DFT results

The reaction Si-O + H2 → Si-H + H-O of one molecule with one Si-O bond in amorphous SiOCN with 11 at.% H (Si40O40N18C10H14 model) (scission of one 1.67 Å bond chosen for its low-lying transition state, with 3 O and 1 C around the attacked silicon and 2 Si subtending 158° at the leaving oxygen) was studied in transition-state theory on r²SCAN+rVV10 (remark: not checked against measurements; the glass is a bond-switching model; other bonds change too; the highest of 2 saddles; rough, as the saddle's unstable mode wasn't resolved; no tunnelling or back reaction), where its log10 of the attempt frequency in s⁻¹ at 25 °C, including the zero-point energy factor equals 9.2, its log10 of the rate constant in s⁻¹ from the pre-reaction complex at 400 °C equals -4.4, its base-10 logarithm of the per-bond reaction rate in s⁻¹ under equilibrium with the gas phase (p = 1 bar, T = 400 °C) equals -8.4, its log10 of the attempt frequency in s⁻¹ at 400 °C, including the zero-point energy factor equals 10.1, its log10 of the rate constant in s⁻¹ from the pre-reaction complex at 900 °C equals 1.9 and its base-10 logarithm of the per-bond reaction rate in s⁻¹ under equilibrium with the gas phase (p = 1 bar, T = 900 °C) equals -2.2.

Within transition-state theory on r²SCAN+rVV10, the reaction B-O + H2 → B-H + H-O of one molecule with one B-O bond in BPSG with an atomic ratio B:P:Si = 3:2:14 (modeled as Si28B6P4O75) (one typical site, d(B–O) = 1.37 Å, ∠B–O–Si = 138°, attacked B coordination 3 O, leaving O coordination 1 B + 1 Si) (remark: not checked against measurements; the glass is a bond-switching model; no tunnelling or back reaction) is found to have a log10 of the attempt frequency in s⁻¹ at 900 °C, including the zero-point energy factor of 10.9.

Within transition-state theory on r²SCAN+rVV10, the reaction Si-O + HF → Si-F + H-O of one molecule with one Si-O bond in organosilicate glass (SiCOH) with one methyl group to three Si (modelled as Si30C10O55H30) (at one 1.63 Å bond picked for a low transition state, with the attacked Si bonded to 4 O, and the leaving O to 2 Si at an angle of 127° to the bond) (remark: not checked against measurements; the glass is a bond-switching model; no tunnelling or back reaction) is found to have a log10 of the attempt frequency in s⁻¹ at 25 °C, including the zero-point energy factor of 13.1, a log10 of the rate constant in s⁻¹ from the pre-reaction complex at 400 °C of 3.8, a base-10 logarithm of the per-bond reaction rate in s⁻¹ under equilibrium with the gas phase (p = 1 bar, T = 400 °C) of 1.2, a log10 of the attempt frequency in s⁻¹ at 400 °C, including the zero-point energy factor of 12.2, a log10 of the rate constant in s⁻¹ from the pre-reaction complex at 900 °C of 7.1 and a base-10 logarithm of the per-bond reaction rate in s⁻¹ under equilibrium with the gas phase (p = 1 bar, T = 900 °C) of 3.1.

Within transition-state theory on r²SCAN+rVV10, the reaction Si-CH3 + HF → Si-F + CH4 of one molecule with one Si-CH3 bond in hydrogenated amorphous silicon carbonitride (SiCN:H) with 39% H (modelled as Si36N22C28H54) (at one 1.87 Å bond picked as typical, with the attacked Si bonded to 2 N and 2 C, and the leaving C to 3 H and 1 Si at angles of 107°, 111° and 115° to the bond) (remark: not checked against measurements; the glass is a bond-switching model; no tunnelling or back reaction) is found to have a log10 of the attempt frequency in s⁻¹ at 900 °C, including the zero-point energy factor of 13.4.